DFT results

r2SCAN meta-GGA predicts that Tb2Ni12As7 in P-6 has a DOS at the Fermi level of 0.51 per eV per atom.
r²SCAN+rVV10 predicts that hexagonal Ca4Rh2CuZn in P-6m2, hexagonal has a DOS at the Fermi level of 0.66 per eV per atom.
r2SCAN meta-GGA predicts that rhombohedral Sc3Ni8Rh in R3m, rhombohedral has a DOS at the Fermi level of 0.82 per eV per atom.
r2SCAN meta-GGA gives hexagonal Ti4CuAuN2 in P-6m2, hexagonal a DOS at the Fermi level of 0.35 per eV per atom.
r2SCAN meta-GGA gives V3CrFe2 in Cmmm a DOS at the Fermi level of 0.70 per eV per atom.
r2SCAN meta-GGA gives tetragonal MoCo2Ru in P4/mmm, tetragonal a DOS at the Fermi level of 0.60 per eV per atom.
r2SCAN meta-GGA predicts that monoclinic ScTi2Pd8 in C2/m, monoclinic has a DOS at the Fermi level of 0.56 per eV per atom.
r2SCAN meta-GGA gives orthorhombic Sr3Zn4 in Cmcm, orthorhombic a DOS at the Fermi level of 0.69 per eV per atom.